With harmonic transition-state theory on r2SCAN+rVV10//rev-vdW-DF2, we obtain for the reaction Co(CH₂CHCH₂)* + H* → Co* + CH₃CHCH₂* on Co(0001) (remark: the same calculation in rev-vdW-DF2 missed its lab check on barriers) a log10 of the forward rate constant in s⁻¹ (200 °C, per site at unit coverages) of 1.1, a log10 of the forward rate constant in s⁻¹ (300 °C, per site at unit coverages) of 3.3, a log10 of the forward rate constant in s⁻¹ (400 °C, per site at unit coverages) of 4.8 and a log10 of the backward rate constant in s⁻¹ (300 °C, per site at unit coverages) of 5.4.

Calculations on the reaction TiF* → Ti* + F* on Si/Ti-terminated Ti5Si3(0001) with harmonic transition-state theory on r2SCAN+rVV10//rev-vdW-DF2 (remark: the same calculation in rev-vdW-DF2 missed its lab check on barriers; run without spin, with rev-vdW-DF2's change with spin added) yield a log10 of the forward rate constant in s⁻¹ (200 °C) of 4.3, a log10 of the forward rate constant in s⁻¹ (300 °C) of 5.8 and a log10 of the forward rate constant in s⁻¹ (400 °C) of 6.9.

With harmonic transition-state theory on r2SCAN+rVV10//rev-vdW-DF2, we obtain for the dissociation of adsorbed CFCOH into adsorbed CFCO and H on Ru(0001) (remark: the same calculation in rev-vdW-DF2 missed its lab check on barriers) a log10 of the forward rate constant in s⁻¹ (200 °C) of 3.4, a log10 of the forward rate constant in s⁻¹ (300 °C) of 5.1, a log10 of the forward rate constant in s⁻¹ (400 °C) of 6.3, a log10 of the backward rate constant in s⁻¹ (300 °C, per site at unit coverages) of 0.7 and a log10 of the reaction probability per collision from the gas (300 °C) of 0.0.

Calculations on the dissociation of adsorbed CH₃CH₂CHCH₂ into adsorbed CH₃CHCHCH₂ and H on Rh(111) with harmonic transition-state theory on RPBE//rev-vdW-DF2 yield a log10 of the forward rate constant in s⁻¹ (200 °C) of 9.8, a log10 of the forward rate constant in s⁻¹ (300 °C) of 10.3, a log10 of the forward rate constant in s⁻¹ (400 °C) of 10.7, a log10 of the backward rate constant in s⁻¹ (300 °C, per site at unit coverages) of 6.5 and a log10 of the reaction probability per collision from the gas (300 °C) of -6.4.

With harmonic transition-state theory on RPBE//rev-vdW-DF2, we obtain for Al(CH₃)₂Cl₂* → Al(CH₃)₂Cl* + Cl* on Al/Sc-terminated Al₃Sc(111) a log10 of the forward rate constant in s⁻¹ (200 °C) of 10.5, a log10 of the forward rate constant in s⁻¹ (300 °C) of 10.8, a log10 of the forward rate constant in s⁻¹ (400 °C) of 11.1 and a log10 of the backward rate constant in s⁻¹ (300 °C, per site at unit coverages) of 8.8.

With harmonic transition-state theory on RPBE//rev-vdW-DF2, we obtain for the reaction SiClF* → SiCl* + F* on Si-terminated tetragonal MoSi2(112) (remark: the saddle has no imaginary mode on a rigid slab; the surface itself rearranges) a log10 of the forward rate constant in s⁻¹ (200 °C) of 4.0, a log10 of the forward rate constant in s⁻¹ (300 °C) of 5.5 and a log10 of the forward rate constant in s⁻¹ (400 °C) of 6.5.

With harmonic transition-state theory on RPBE//rev-vdW-DF2, we obtain for the reaction HiPr-amd* → iPr-amd* + H* on Si-terminated NiSi2(111) (HiPr-amd: N,N'-diisopropylacetamidine, iPr-amd: N,N'-diisopropylacetamidinate) a log10 of the forward rate constant in s⁻¹ (200 °C) of 5.9, a log10 of the forward rate constant in s⁻¹ (300 °C) of 7.1, a log10 of the forward rate constant in s⁻¹ (400 °C) of 8.0, a log10 of the backward rate constant in s⁻¹ (300 °C, per site at unit coverages) of 6.4 and a log10 of the reaction probability per collision from the gas (300 °C) of -13.5.

Calculations on AlCl₃F* → AlCl₂F* + Cl* on Al/Rh-terminated RhAl(110) with harmonic transition-state theory on optB88-vdW//rev-vdW-DF2 (remark: the same calculation in rev-vdW-DF2 missed its lab check on barriers) yield a log10 of the forward rate constant in s⁻¹ (200 °C) of 6.9, a log10 of the forward rate constant in s⁻¹ (300 °C) of 7.9, a log10 of the forward rate constant in s⁻¹ (400 °C) of 8.5 and a log10 of the backward rate constant in s⁻¹ (300 °C, per site at unit coverages) of 5.9.

Calculations on the reaction SiH2N(CH3)2* → SiHN(CH3)2* + H* on Mo(110) with harmonic transition-state theory on RPBE//rev-vdW-DF2 yield a log10 of the forward rate constant in s⁻¹ (200 °C) of 11.8, a log10 of the forward rate constant in s⁻¹ (300 °C) of 12.1, a log10 of the forward rate constant in s⁻¹ (400 °C) of 12.3 and a log10 of the backward rate constant in s⁻¹ (300 °C, per site at unit coverages) of 3.7.

Calculations on the reaction MoCp2(NH)* → MoCp2* + NH* on Mo/N-terminated β-Mo2N(001) with harmonic transition-state theory on r2SCAN+rVV10//rev-vdW-DF2 (remark: the same calculation in rev-vdW-DF2 missed its lab check on barriers; the program warned about an electronic state; the barrier may be far too high, as the path may not begin at the reactant's lowest pose) yield a log10 of the forward rate constant in s⁻¹ (200 °C) of 5.4, a log10 of the forward rate constant in s⁻¹ (300 °C) of 6.7 and a log10 of the forward rate constant in s⁻¹ (400 °C) of 7.7.

Calculations on the reaction cyclo[CCHCHCHCH]* → CHCHCHCHC* on Al/Ni-terminated NiAl(110) with harmonic transition-state theory on rev-vdW-DF2 (remark: this method missed its lab check on barriers) yield a log10 of the forward rate constant in s⁻¹ (200 °C) of 1.0, a log10 of the forward rate constant in s⁻¹ (300 °C) of 3.1, a log10 of the forward rate constant in s⁻¹ (400 °C) of 4.6 and a log10 of the backward rate constant in s⁻¹ (300 °C) of 4.8.

Calculations on the decomposition of surface-bound SiClCH₃ to surface-bound CH₃ and SiCl on silicon-terminated Mo₃Si(110) with harmonic transition-state theory on r2SCAN+rVV10//rev-vdW-DF2 (remark: the same calculation in rev-vdW-DF2 missed its lab check on barriers) yield a log10 of the forward rate constant in s⁻¹ (200 °C) of -1.0, a log10 of the forward rate constant in s⁻¹ (300 °C) of 1.4, a log10 of the forward rate constant in s⁻¹ (400 °C) of 3.0 and a log10 of the backward rate constant in s⁻¹ (300 °C, per site at unit coverages) of 2.4.